Simulation summary

LaVO4 (I41/a) by DD-r²SCANH+SOC => calculated smallest valence-to-conduction band gap at the same k-point 5.609 eV
ordered ZnS0.8Te0.2 (No. 156), -3% uniaxial deformation along [1-100], cell otherwise fixed by HSE12s => calculated smallest valence-to-conduction band gap at the same k-point 0.973 eV, elastic strain energy 7.091 meV atom⁻¹, uniaxial stress (+ tensile, − compressive) -3.550 GPa
BiBaO2I (No. 107), applied [100]–[001] shear of +4.5% by M08-HX => calculated smallest valence-to-conduction band gap at the same k-point 5.858 eV
Sb2Se2Te (No. 166), under an applied pressure of 3 GPa by HSE03 => calculated smallest valence-to-conduction band gap at the same k-point 0.377 eV
GaInO3 (No. 36) by r²SCAN+D3(BJ) => calculated smallest valence-to-conduction band gap at the same k-point 2.316 eV; vs experiment: GaInO3 (β-Ga2O3 type, C2/m): band gap 3.3 eV (approximate)
InNaK2Br4 (No. 10) by rev-vdW-DF2 => calculated smallest valence-to-conduction band gap at the same k-point 3.109 eV
HgCd2Mg2Te5 (No. 160), ε_biax = -2.4% in the (0001) plane by TASK => calculated smallest valence-to-conduction band gap at the same k-point 1.427 eV
In3NaP2Te2 (No. 115), in the NaIn3P2Se2 lattice by v2-sregTM => calculated smallest valence-to-conduction band gap at the same k-point 1.152 eV
ordered Mg0.75Zn0.25S (No. 215) by GLLB-SC => calculated smallest valence-to-conduction band gap at the same k-point 5.189 eV
ZnMgSSe (No. 186) by M05-2X => calculated smallest valence-to-conduction band gap at the same k-point 5.465 eV
Cd3Zn2Se2Te3 (R3m), +0.75% biaxial strain in the (0001) plane by hybrid DFT (HSE06) => calculated smallest valence-to-conduction band gap at the same k-point 1.225 eV, elastic strain energy 0.921 meV atom⁻¹, ⟨σ∥⟩ (tension positive) 0.646 GPa
Ti2HfGeO8 (No. 44), in the HfSn2GeO8 lattice by hybrid DFT (HSE06) => calculated smallest valence-to-conduction band gap at the same k-point 2.910 eV
Zn2KCsP2 (No. 164) by DFT (PBEsol) => calculated smallest valence-to-conduction band gap at the same k-point 0.801 eV
Be3CdSeTe3 (R3m), on the lattice of Be3ZnSeTe3 by hybrid DFT (HSE06) => calculated smallest valence-to-conduction band gap at the same k-point 1.866 eV
Mg2SrTeO6 (No. 148), under an applied pressure of 7.5 GPa by GW (G₀W₀@HSE06) => calculated smallest valence-to-conduction band gap at the same k-point 7.188 eV
Si2CGe (I-42d), -0.75% biaxial strain in the (001) plane by GFN1-xTB (tight binding) => calculated smallest valence-to-conduction band gap at the same k-point 0.948 eV